Simulation summary

With r²SCAN, we obtain for an O atom (bonded to 1 Ga and 2 Zn at 1.83 to 1.94 Å) in amorphous oxide of Ga and Zn in the atomic ratio 2:1 (no defects, quench #8) (remark: such values missed their lab check; a learned potential made the glass) a nuclear quadrupole coupling constant C_Q of ¹⁷O of 4.06 MHz and an asymmetry ηQ of the quadrupole coupling tensor of 0.63.

Calculations on Al in place of one W atom 3.1 Å below the W(100) surface with rev-vdW-DF2 (remark: this method missed its lab check on pure metals) yield a ΔE_sub (Al from Al(s), W to W(s)) of 0.03 eV and an energy of the impurity at this site relative to the same kind of site 4.6 Å deep (negative means more stable here) of -0.47 eV.

Calculations on a Zn atom (bonded to 4 O; 2.64 Å from the defect) at interstitial H (charge -1; as a hydroxyl; nearest metals In at 2.6 Å, Zn at 2.6 Å, In at 2.7 Å, Ga at 2.8 Å and Ga at 3.0 Å) in a-InGaZnO (In:Ga:Zn = 3:2:1) with HSE06 on r2SCAN geometries (remark: such values missed their lab check; a learned potential made the glass; it may ionize in a larger cell; metals trap two of the electrons, and in HSE06 such forms are almost never as stable as charge +1) yield a C_Q(⁶⁷Zn) of 28.8 MHz.

Calculations on the etch step (*Ge)GeI3 → *GeI + GeI2(g) (GeI2 leaving; once the site has reacted with 2 HI) on H-terminated Ge(100)-(2×1) (one H per dimer atom) (1.28 nm² surface cell) with r2SCAN+rVV10 yield a zero-point energy correction to the activation energy of -0.02 eV.

Calculations on the reaction O-SbCl2* + H → O-SbCl* + HCl (ligand's removal by a hydrogen atom; following O-H* + SbCl3 → O-SbCl2* + HCl; the grafted Sb is bonded to one O of the surface) on α-cristobalite SiO2(101) with 4.9 single Si-OH groups per nm² (1.63 nm² surface cell) with RPBE//r2SCAN+rVV10 (remark: not checked against measurements) yield a surface reaction barrier from the adsorbed reactant, E_act of 0.03 eV, an apparent barrier referenced to separated reactants of 0.10 eV, an Ea,rev (from adsorbed products) of 1.09 eV and an effective energy barrier including the desorption step (largest climb from any state to any later state) of 0.10 eV.

Calculations on the seventh transition state in the aqueous cleavage of the Si-N bond of Si(NH2)2(OH)-NHSiH3 (a cluster model of silicon nitride) by HF (2 further explicit waters, etchant at 1 mol/L, associative path; at this point: Si-N breaks) with ωB97M-V/SMD//B3LYP-D4 yield a Si-N WBO (bond to leaving group) of 0.16, an IAO-derived charge of the silicon center of 1.83 e and an IAO-derived partial atomic charge on the N being displaced of -0.98 e.

Calculations on the F_O-Vac_O complex in alpha-Al2O3 (net spin moment: 0 μB for charge +3, 1 μB for charge +2, metastable defect configuration for charge +2) with HISS (remark: the pair isn't bound at some charges; such values missed their lab check) yield a structural relaxation energy of the q = +3 state from the atomic positions of the q = +2 state of 1.85 eV, a HR factor, q = +3, starting at the q = +2 geometry of 31, an effective harmonic phonon energy of the q = +3 potential energy curve in the +3/+2 configuration coordinate diagram of 53 meV, a structural relaxation energy of the q = +2 state from the atomic positions of the q = +3 state of 1.77 eV, a HR factor, q = +2, starting at the q = +3 geometry of 30 and an effective harmonic phonon energy of the q = +2 potential energy curve in the +3/+2 configuration coordinate diagram of 52 meV.

With LDA on r2SCAN+rVV10 geometries, we obtain for a free-standing (011) film of 8 cation layers cut from antipolar orthorhombic (Pbca) Hf0.5Zr0.5O2 (indexed on a 10.0 × 5.2 × 5.1 Å cell, Hf and Zr in alternate planes, with 3 H2O taken up on each face per 73 Å² cell) (remark: not checked against measurements) an energy with respect to the bulk monoclinic (P21/c) phase and isolated H2O at 0 K of 169.9 meV per cation and a polymorph energy of the bulk from which the slab was cut, measured from the monoclinic (P21/c) bulk of 26.8 meV per cation.